First-principles data

Q: What does HSE06 ΔSCF on r²SCAN+rVV10 geometries give for a V atom (in C3H8O2V; bonded to 2 O and H, and to O of the surface) of the adsorbed product of the step O-VO(OiPr)2* → O-VHO(OiPr)* + Me2C=O (earlier: VO(OiPr)3 binds at O-H and loses OiPr as iPrOH) on (101)-oriented α-cristobalite SiO2 with a single-silanol surface concentration of 4.9 × 10¹⁴ cm⁻² (adsorbate coverage of 0.61 per nm²) (remark: not checked against measurements; the product may have lower forms; less sure, as electrons probably drifted into a level that the hole pulls down; less sure for a transition metal in a compound)?
A: The core-level V 2p3/2 binding-energy shift (relative to V bonded to 4 O in gaseous VO(OiPr)3) is 0.22 eV.

Q: What does DFT (r2SCAN) give for a free-standing 0.36 nm thick (101) film of Os2Al3 [I4/mmm] (6 atomic layers, both faces Al-terminated and cut 0.59 Å above the next Al layer) (remark: not checked against measurements)?
A: The energy ΔE above the bulk crystal at T = 0 K with Al metal as the reservoir for atoms in excess of stoichiometry is 0.805 eV atom⁻¹ and the nominal-area surface energy γ (0 K, excess atoms at the chemical potential of bulk Al metal) is 1.72 J/m².

Task: estimate the r²SCAN + transition-state theory result for interstitial H in a non-crystalline In-Ga-Zn mixed oxide (In:Ga:Zn = 2:1:2 by moles of metal) (S7 (161-atom structural model)) (remark: a learned potential made the glass; the activation energy is too high, to judge by measurements).
Answer: log₁₀(D / cm² s⁻¹) in charge state +1 at 100 °C -17.0, log₁₀(D / cm² s⁻¹) in charge state +1 at 200 °C -13.6, log₁₀(D / cm² s⁻¹) in charge state +1 at 300 °C -11.4 and log₁₀(D / cm² s⁻¹) in charge state +1 at 400 °C -9.9

Task: estimate the DFT (r2SCAN) result for an O atom (bonded to 4 Zn; 2.51 Å from the defect) at an O vacancy with one H 2.2 Å away (charge -1; as H on metal; the missing O was bonded to 1 In and 3 Zn; the metals nearest to the vacant site are Zn at 1.6 Å, In at 1.9 Å, Zn at 2.1 Å, Zn at 2.2 Å and Zn at 3.2 Å) in indium zinc oxide (amorphous, 1 In per 3 Zn) (remark: not checked against measurements; a learned potential made the glass; the structure isn't a minimum in HSE06; it may ionize in a larger cell; metals trap two of the electrons, and in HSE06 such forms are almost never as stable as charge +1; without the cell's charged background, about 0.2 eV higher per unit of positive charge; with the core hole its sign may differ).
Answer: initial-state ΔBE(O 1s) vs. the O mean in the defect-free film -0.05 eV and O 1s binding energy shift in the initial-state approximation, relative to the same atom without the defect 0.10 eV

Q: What does r²SCAN+rVV10 give for a free-standing (001)-cut membrane of rutile-structured TiO2 (P42/mnm) comprising 10 cationic layers (2×2 cell of area 84 Å², 3 O added to each side in a peroxo configuration) (remark: not checked against measurements)?
A: The layer-averaged cation Bader charge (cation layer 1 from the surface, mean of top and bottom) is 2.23 e, the layer-averaged cation Bader charge (cation layer 2 from the surface, mean of top and bottom) is 2.32 e, the layer-averaged cation Bader charge (cation layer 3 from the surface, mean of top and bottom) is 2.34 e, the layer-averaged cation Bader charge (cation layer 4 from the surface, mean of top and bottom) is 2.35 e and the layer-averaged cation Bader charge (cation layer 5 from the surface, mean of top and bottom) is 2.35 e.

Task: estimate the RPBE//rev-vdW-DF2 result for cleavage of hydrogen from surface-bound CH3C(CH2)N, with CH2C(CH2)N and H both staying adsorbed, on NiAl(100) terminated by aluminum (remark: not checked against measurements).
Answer: reaction energy at infinite separation of the adsorbed species -0.79 eV

Task: estimate the DFT (PBEsol) result for amorphous Ru36Al54O10 (a-Ru36Al54O10) (melt-and-quench method) (remark: its elements have begun to separate, so it may depend on the cell's size; a learned potential made the glass).
Answer: min. O–O NN distance 2.44 Å, O–Ru distance of closest approach 2.21 Å, O–Al distance of closest approach 1.74 Å, min. Ru–Ru NN distance 2.33 Å, Ru–Al distance of closest approach 2.30 Å and min. Al–Al NN distance 2.49 Å

Task: estimate the PBEsol ΔSCF on r²SCAN+rVV10 geometries result for a surface Ir atom (bonded to 9 Ir, and to 2 C of the adsorbate; 0.2 Å above the adsorbate-free surface's top heavy atom) beside intact adsorbed Ir(acac)3 on pristine iridium (111) substrate (adsorbate coverage of 0.63 per nm²) (remark: its lab check passed, but had no case like this).
Answer: Ir 4f7/2 core-level binding energy relative to EF (calibrated against one experimental peak) 60.69 eV and ΔEB(Ir 4f7/2) relative to the substrate line -0.12 eV

Q: What does HISS + one-dimensional multiphonon theory with HSE06 coupling give for the O vacancy neighboring a Sr substitutional on Hf in monoclinic hafnium(IV) oxide [P2_1/c] (O site surrounded by 3 Hf atoms averaging 2.08 Å away, m_tot(q = 0) = 0 μB, m_tot(q = -1) = 1 μB) (remark: from an extrapolated curve; such values missed their lab check badly, and real capture can be far faster)?
A: The direct nonradiative multiphonon electron capture cross section at T = 300 K, initial charge state 0 is 1.2e-14 cm².

Q: What does hybrid DFT (HSE06) give for tetragonal (P42/nmc) ZrO2 with Eu on 6.25% of the cation sites and compensating vacancies on 1.56% of the O sites (stress-free, one quasi-random Zr30Eu2O63 cell) (remark: not checked against measurements)?
A: The shortest axis of the pseudocubic unit cell is 5.098 Å, the intermediate pseudocubic lattice parameter is 5.107 Å and the longest pseudocubic lattice parameter is 5.189 Å.

Q: What does ωB97M-V//r²SCAN+rVV10 give for a neutral Bi atom on As's site in bare (111)B face of GaAs reconstructed with 2×2 periodicity (slab model with a 1.66 nm² lateral cell) (remark: r2SCAN+rVV10 missed its lab check)?
A: The energy of the substituent replacing an adatom relative to layer 5 (negative if favourable) is -1.12 eV, the segregation energy E(adatom-bearing top-layer site) − E(atomic layer 5) is -0.26 eV, the E_seg from atomic layer 5 to a 3-fold surface-layer site (negative if favourable) is -0.63 eV and the seg. energy (5th → 3rd atomic plane, negative if the 3rd is preferred) is -0.05 eV.

Q: What does DFT (r2SCAN) give for a Ga atom (bonded to 4 O; to 5 O without the defect; 3.40 Å from the defect) at interstitial H (charge -1; as a hydroxyl; nearest metals Ga at 2.4 Å, Ga at 2.6 Å, In at 2.7 Å, Ga at 2.9 Å and In at 2.9 Å) in indium gallium oxide (amorphous, 1 In per 2 Ga) (remark: such values missed their lab check; a learned potential made the glass; metals trap two of the electrons, and in HSE06 such forms are almost never as stable as charge +1; includes a lasting rearrangement of the glass)?
A: The ⁷¹Ga NMR quadrupolar coupling parameter C_Q is 19.9 MHz and the quadrupolar asymmetry parameter ηQ is 0.60.

Task: estimate the ωB97M-V/SMD//B3LYP-D4 result for aqueous Si–Si hydrolysis of the silicon model cluster Si(OH)3–SiH2F (associative pathway in pure water, 3 extra explicit H2O) (remark: this method missed its lab check).
Answer: ΔE‡_elec(gas) contribution to ΔG‡ (25 °C) 38.1 kJ/mol, implicit-solvent correction to the activation free energy at 25 °C -2.5 kJ/mol, zero-point energy contribution to the Gibbs free energy of activation at 25 °C 11.3 kJ/mol, thermal enthalpy term ΔH‡_therm of the Gibbs energy of activation at 25 °C -5.6 kJ/mol and ΔG‡ − ΔH‡ at 25 °C (entropic term, −TΔS‡) 55.6 kJ/mol

Task: estimate the transition-state theory on RPBE with r²SCAN+rVV10's prefactor result for a single Al adatom on the Al_0.75W_0.25 surface alloy on Al(111) (alloyed in the top layer only) (remark: not checked against measurements; the added element's arrangement is assumed; the prefactor is assumed, and may be tenfold off; only a scale, as the barrier is under 3 kT).
Answer: kex per path, adatom ↔ surface atom (T = 25 °C) 1.7e+12 s⁻¹, kex per path, adatom ↔ surface atom (T = 100 °C) 2e+12 s⁻¹, kex per path, adatom ↔ surface atom (T = 250 °C) 2.4e+12 s⁻¹ and kex per path, adatom ↔ surface atom (T = 400 °C) 2.7e+12 s⁻¹

Q: What does HSE06 on r²SCAN geometries give for an H atom (of a hydroxyl; nearest O at 1.007 and 1.63 Å; its O has Zn at 2.02 Å (which has 5 O), In at 2.17 Å (5 O), In at 2.54 Å (6 O)) at interstitial H (charge -1; as a hydroxyl; nearest metals Zn at 2.3 Å, In at 2.6 Å, Ga at 2.8 Å, In at 2.9 Å and Zn at 3.0 Å) in amorphous indium gallium zinc oxide with an atomic ratio of In:Ga:Zn = 5:1:3 (remark: such values missed their lab check, which had only other elements; a learned potential made the glass; it may ionize in a larger cell; metals trap two of the electrons, and in HSE06 such forms are almost never as stable as charge +1)?
A: The ²H QCC (C_Q) is 0.179 MHz and the quadrupolar asymmetry parameter ηQ is 0.05.

Task: estimate the RPBE//rev-vdW-DF2 result for Ti(C6H6)2 adsorbed on the CH3-precovered, Si-terminated C54-TiSi2(111) surface (7.7 CH3/nm²) (slab area 1.82 × 10⁻¹⁴ cm² per cell) (remark: the same calculation in rev-vdW-DF2 missed its lab check on clean surfaces; the surface itself rearranges; it binds differently on the clean surface).
Answer: E_ads − E_ads(clean surface), positive if weaker 0.31 eV